Calculated properties

Within r2SCAN+rVV10, initially unpassivated niobium (110) surface with oxygen adsorbed to an areal density of 19.6 atoms/nm² (0.92 nm² slab cell) (remark: a rebuilt layer, which a real surface needn't reach) is found to have a number of broken back bonds in the cell of 6.